First-principles data

Compound & System & Functional & Theoretical direct gap E$_g$,dir [eV] \\
\hline
lead(II) oxide & two-dimensional structure, uniaxially strained in-plane by +6%, normal to a shortest lattice vector, remaining dimensions unchanged & PBEsol & 2.294 \\